Simulation summary

We ran rVV10 on LuSBr (Pmmn) (constrained to the TbSBr lattice) and found that its mean distance to the closest neighbouring atom is 2.757 angstrom and its mean Lu-site bond distance (CN = 6) is 2.758 angstrom.
When Cu3Ag2Pt (P2/m) (constrained to the NiAg2Cu3 lattice) is calculated with r2SCAN meta-GGA, the mean distance to the closest neighbouring atom is 2.531 angstrom and the mean Pt-site bond distance (CN = 12) is 2.676 angstrom.
When Lu2NBi (P4/nmm) (constrained to the La2NBi lattice) is calculated with DFT (PBEsol), the mean distance to the closest neighbouring atom is 2.524 angstrom and the mean first-shell distance at the Lu site is 2.394 angstrom.
When SrCu2SiS3Se (P1) (+1.6% biaxial strain in the (001) plane, other dimensions held) is calculated with r2SCAN meta-GGA, the mean distance to the closest neighbouring atom is 2.312 angstrom, the shortest center-to-vertex distance in the Se coordination polyhedron is 2.290 angstrom and the maximum distance from Se to its first-shell neighbors is 2.381 angstrom.
We ran HSE06 hybrid DFT on B2NP (P3m1) ((10-10) in-plane biaxial strain of +3%, no out-of-plane cell relaxation) and found that its mean distance to the closest neighbouring atom is 1.706 angstrom, its shortest center-to-vertex distance in the N coordination polyhedron is 1.628 angstrom and its maximum distance from N to its first-shell neighbors is 1.786 angstrom.
When SrLaAg2Sn2 (P-3m1) (on the lattice of SrLaAg2Ge2) is calculated with r2SCAN meta-GGA, the mean distance to the closest neighbouring atom is 2.838 angstrom and the mean Sn-site bond distance (CN = 3) is 2.604 angstrom.
We ran r2SCAN meta-GGA on MoNb (Fd-3m) (constrained to the VMo lattice) and found that its mean distance to the closest neighbouring atom is 2.653 angstrom and its mean Nb-site bond distance (CN = 8) is 2.653 angstrom.
We ran r2SCAN meta-GGA on ZnHg2MgCd2S6 (Cm) ((001) in-plane biaxial strain of -3%, no out-of-plane cell relaxation) and found that its mean distance to the closest neighbouring atom is 2.407 angstrom, its shortest center-to-vertex distance in the Hg coordination polyhedron is 2.486 angstrom and its maximum distance from Hg to its first-shell neighbors is 2.529 angstrom.
We ran r2SCAN meta-GGA on ScNiZn4 (P-6m2) (on the lattice of YNiZn4) and found that its mean distance to the closest neighbouring atom is 2.598 angstrom and its mean Sc-site bond distance (CN = 18) is 3.186 angstrom.
We ran r2SCAN meta-GGA on InHf4ZnC2 (P-6m2) (constrained to the MgHf4InC2 lattice) and found that its mean distance to the closest neighbouring atom is 2.504 angstrom and its mean Zn-site bond distance (CN = 12) is 3.206 angstrom.
When AgZn2Nb (P4/mmm) (constrained to the NbAu2Ag lattice) is calculated with r2SCAN meta-GGA, the mean distance to the closest neighbouring atom is 2.905 angstrom and the mean Zn-site bond distance (CN = 12) is 2.908 angstrom.
We ran r2SCAN meta-GGA on Ag2InBS4 (I-4) (+3% biaxial strain in the (001) plane, other dimensions held) and found that its mean distance to the closest neighbouring atom is 2.204 angstrom, its shortest center-to-vertex distance in the S coordination polyhedron is 1.965 angstrom and its maximum distance from S to its first-shell neighbors is 1.965 angstrom.
When ZnCdMn2O4 (I-42m) (constrained to the Mg2CdZnO4 lattice) is calculated with DFT (PBEsol), the mean distance to the closest neighbouring atom is 1.989 angstrom and the mean Mn-site bond distance (CN = 4) is 1.999 angstrom.
When AlTaO4 (aluminum orthotantalate) (P2/c) (constrained to the AlVO4 lattice) is calculated with r2SCAN meta-GGA, the mean distance to the closest neighbouring atom is 1.824 angstrom and the mean Ta-site bond distance (CN = 6) is 1.954 angstrom.
We ran r2SCAN meta-GGA on B2 CuTi (Pm-3m) (constrained to the TiRu lattice) and found that its mean distance to the closest neighbouring atom is 2.656 angstrom and its mean Cu-site bond distance (CN = 8) is 2.656 angstrom.
We ran r2SCAN meta-GGA on NbB3 (R-3m) (on the lattice of MoB3) and found that its mean distance to the closest neighbouring atom is 1.857 angstrom and its mean Nb-site bond distance (CN = 12) is 2.336 angstrom.
We ran r2SCAN meta-GGA on Pt3Ru (I4/mmm) (constrained to the RuIr3 lattice) and found that its mean distance to the closest neighbouring atom is 2.706 angstrom and its mean Pt-site bond distance (CN = 12) is 2.706 angstrom.
We ran DFT (PBEsol) on Al4Sn3InLa2 (Amm2) (constrained to the La2InGa3Al4 lattice) and found that its mean distance to the closest neighbouring atom is 2.721 angstrom and its mean Sn-site bond distance (CN = 5) is 2.649 angstrom.
When HfGe2 (hafnium digermanide) (Fddd) (constrained to the TiGe2 lattice) is calculated with r2SCAN meta-GGA, the mean distance to the closest neighbouring atom is 2.610 angstrom and the mean Hf-site bond distance (CN = 10) is 2.790 angstrom.
When Tl2Fr2I3Br (Pm) (+2% strain along the [001] axis, no transverse cell relaxation) is calculated with HSE06 hybrid DFT, the mean distance to the closest neighbouring atom is 3.628 angstrom, the shortest center-to-vertex distance in the Tl coordination polyhedron is 3.576 angstrom and the maximum distance from Tl to its first-shell neighbors is 3.705 angstrom.
When Zr2AlN (R3m) (on the lattice of Zr2GaN) is calculated with r2SCAN meta-GGA, the mean distance to the closest neighbouring atom is 2.425 angstrom and the mean Al-site bond distance (CN = 13) is 3.135 angstrom.
We ran HSE06 hybrid DFT on LaBrClI (Pm) (under +1.12% shear between [100] and [010]) and found that its mean distance to the closest neighbouring atom is 3.076 angstrom, its shortest center-to-vertex distance in the La coordination polyhedron is 2.930 angstrom and its maximum distance from La to its first-shell neighbors is 3.541 angstrom.
We ran r2SCAN meta-GGA on MoTaAsP (Imm2) (constrained to the TaNbAsP lattice) and found that its mean distance to the closest neighbouring atom is 2.543 angstrom and its mean Mo-site bond distance (CN = 6) is 2.563 angstrom.
We ran r2SCAN meta-GGA on NiSiGe (F-43m) (constrained to the NiAlGe lattice) and found that its mean distance to the closest neighbouring atom is 2.421 angstrom and its mean Si-site bond distance (CN = 4) is 2.421 angstrom.
When CdEu4Ba (P4/mmm) (constrained to the BaEu4Y lattice) is calculated with DFT (PBEsol), the mean distance to the closest neighbouring atom is 3.574 angstrom and the mean Cd-site bond distance (CN = 12) is 3.489 angstrom.
We ran HSE06 hybrid DFT on AlCu2BSe4 (I-4) (+3% strain along the [001] axis, no transverse cell relaxation) and found that its mean distance to the closest neighbouring atom is 2.228 angstrom, its shortest center-to-vertex distance in the Al coordination polyhedron is 2.424 angstrom and its maximum distance from Al to its first-shell neighbors is 2.424 angstrom.
When Ga2ZnMgBa (I-4m2) (+2% strain along the [110] axis, no transverse cell relaxation) is calculated with r2SCAN meta-GGA, the mean distance to the closest neighbouring atom is 2.856 angstrom, the shortest center-to-vertex distance in the Ga coordination polyhedron is 2.629 angstrom and the maximum distance from Ga to its first-shell neighbors is 2.764 angstrom.
We ran HSE06 hybrid DFT on c-boron nitride (+3.6% strain along the [001] axis, no transverse cell relaxation) and found that its mean distance to the closest neighbouring atom is 1.576 angstrom, its shortest center-to-vertex distance in the N coordination polyhedron is 1.576 angstrom and its maximum distance from N to its first-shell neighbors is 1.576 angstrom.
When CuPt2W (P4/mmm) ((100) in-plane biaxial strain of +1.5%, no out-of-plane cell relaxation) is calculated with r2SCAN meta-GGA, the mean distance to the closest neighbouring atom is 2.727 angstrom, the shortest center-to-vertex distance in the Cu coordination polyhedron is 2.718 angstrom and the maximum distance from Cu to its first-shell neighbors is 2.821 angstrom.
When NaAgIn2S4 (I-4) (on the lattice of NaAgGa2S4) is calculated with HSE06 hybrid DFT, the mean distance to the closest neighbouring atom is 2.430 angstrom and the mean In-site bond distance (CN = 4) is 2.405 angstrom.
When Cu3Ni4 (R3) (constrained to the Pt4Cu3 lattice) is calculated with r2SCAN meta-GGA, the mean distance to the closest neighbouring atom is 2.599 angstrom and the mean Ni-site bond distance (CN = 12) is 2.685 angstrom.
When YGa4ScN6 (P3m1) (on the lattice of YGa4AlN6) is calculated with r2SCAN meta-GGA, the mean distance to the closest neighbouring atom is 1.957 angstrom and the mean Sc-site bond distance (CN = 4) is 2.042 angstrom.